Calculated properties

| Formula | System | Functional | Remark | Result |
|---|---|---|---|---|
| interstitial H2O (molecular or as 2 OH) in a-In-Ga-Zn-O with In:Ga:Zn = 3:1:2 | at a site beside a void where it rests at charge 0 as two hydroxyls, with O bonded to Zn at 1.97 Å, Zn at 2.04 Å, In at 2.34 Å, and O bonded to Zn at 1.95 Å, Zn at 2.16 Å, In at 2.28 Å, Fermi level at the conduction band minimum, against water vapour | HISS | a learned potential made the glass; not checked against measurements, and a related check on crystals missed; without dispersion; one site in one model | formation energy (charge 0) -0.29 eV |
| Ta(NMe2)5 adsorbed on 4H-SiC(0001), with one OH on each top Si atom | not dissociated, surface concentration 1.02E14 cm-2 | HSE06-D3//r2SCAN+rVV10 | not checked against measurements; an idealized termination | adsorption energy (negative if bound) -0.84 eV |
| reaction of adsorbed NH3 with adsorbed F to form adsorbed NH2 and adsorbed HF on the Al-terminated (001) surface of θ-phase CuAl2 | - | harmonic transition-state theory on rev-vdW-DF2 | this method missed its lab check on barriers | log10 of the forward rate constant in s⁻¹ (200 °C, per site at unit coverages) -4.5; log10 of the forward rate constant in s⁻¹ (300 °C, per site at unit coverages) -1.6; log10 of the forward rate constant in s⁻¹ (400 °C, per site at unit coverages) 0.4; log10 of the backward rate constant in s⁻¹ (300 °C, per site at unit coverages) 8.3 |
| the first transition state in the aqueous cleavage of the Si-Br bond of Si(SiH3)3-Br (a cluster model of silicon after a halogen's etch) by NH3 | 3 further explicit waters, etchant at 1 mol/L, associative path; at this point: Si-N forms | B3LYP-D4/C-PCM | - | Si-Br distance (bond to the leaving group) 2.353 Å; magnitude of the imaginary frequency 74 cm-1; Si-N distance (forming bond) 3.139 Å; angle between the forming bond and the bond to the leaving group 174 degrees |
| a free-standing (011) film of 8 cation layers cut from polar orthorhombic (Pca21) HfO2 | polar axis c, 1×2 cell, with 1 × (F⁻ added on the positive face and O replaced by F on the negative face) per 74 Å² cell | PBEsol on r2SCAN+rVV10 geometries | not checked against measurements | energy of the crystal that it was cut from relative to the bulk monoclinic (P21/c) phase 60.0 meV per cation; vacuum level at the polarization's positive face minus that at its negative face -0.36 eV |
| H adatom on Ru(0001) precovered with 11.8 Si atoms per nm² | simulation cell of 1.02 nm² in the surface plane | rev-vdW-DF2 | this method missed its lab check on clean surfaces; the surface itself rearranges; the layer rearranges into a lower form than its reference | formation energy (against H2(g)) -0.72 eV; change in adsorption energy from the clean surface (positive if weaker) -0.10 eV |
| gaseous tBu-amd⁺ | singlet, rearranged, cation of: the neutral radical of the N,N'-di-tert-butylacetamidinato ligand | ωB97X-D3(BJ) | - | zero-point energy 8.195 eV |
| α-Al2O3 | Rh interstitial, total spin moment of 1 μB in the 0 charge state and 0 μB in the -1 charge state | DD-r2SCAN | - | transition level above valence band (0/-1) 7.17 eV; transition level below conduction band (0/-1) 2.98 eV |